DFT results

With r²SCAN, we obtain for Ti_Ta in WC-type TaC in P-6m2, no. 187 (site fraction 1/18) a substitution energy of 0.08 eV.

With HSEsol, we obtain for V_Ga⁰ in a sheet of InGa2Al3Te6 (36-atom simulation cell) (remark: doubtful) an electron affinity χ of 5.35 eV.

With GGA-PBE, we obtain for Ta5NbC2N4 in Imm2, no. 44 an E_form of -0.90 eV atom⁻¹.

With GGA-PBEsol, we obtain for the WMoSi4(100) surface in C2/m, no. 12 (3.9 Å slab) a workfunction of 4.47 eV.

With PBE+D3, we obtain for the Hg2SeTe(11-20) surface in R3m, no. 160 (9.0 Å slab) a VBM depth below vacuum of 5.01 eV.

With PW91, we obtain for LaY3Al8 in P-4m2, no. 115 a DOS within ~0.4 eV of EF of 0.531 states/eV per atom.

With r²SCAN, we obtain for In_Cd (site 4 of 4) in Cd2HgTe3 in Pm, no. 6 (site fraction 1/8) a substitution energy of 0.77 eV.

Calculations on HfTa2C3 in Immm, no. 71 with r²SCAN yield a unit-cell parameter a of 3.196 Å, a unit-cell parameter b of 4.511 Å and a lattice parameter c of 9.579 Å.

With GGA-PBE, we obtain for rock salt YN a longitudinal sound velocity vl (polycrystalline) of 7.440 km/s, a polycrystalline transverse sound velocity of 4.570 km/s and a Debye temperature from elastic constants of 612.3 K.

Calculations on the ZnGeCSe(11-20) surface in R3m, no. 160 (5.3 Å slab) with vdW-DF2 yield a calculated band-gap energy of 0.30 eV.

Calculations on CuAgCl2 in P-4m2 with revPBE yield a mean atomic volume of 24.4 Å³/atom.

With LDA, we obtain for N_O in RuO2 in P4_2/mnm, no. 136 (site fraction 1/16) a DOS within ~0.4 eV of EF of 0.660 states/eV per atom.

Calculations on Hf_Zr in C15 ZrV2 in Fd-3m, no. 227 (25% Hf doping) with GGA-PBE yield a DOS within ~0.4 eV of EF of 1.710 states/eV per atom.

With GGA-PBEsol, we obtain for the Cr2TiS4(001) surface in C2/m, no. 12 (15.8 Å slab) a workfunction of 4.80 eV.

With r²SCAN, we obtain for the (001) surface of rutile-type CaBr2 in P42/mnm (6.6 Å film) a VBM depth below vacuum of 6.48 eV.

With r²SCAN, we obtain for a two-dimensional structure of WS2 an electron affinity χ of 4.02 eV.